compound, symmetry, system, method, computed band gap [eV], experimental value
wurtzite BeO, P63mc, +1.8% shear strain between [0001] and [1-100], r2SCANh, 9.4, "unstrained BeO (P63mc): band gap 10.59 eV (ground-state structure, not zinc-blende)"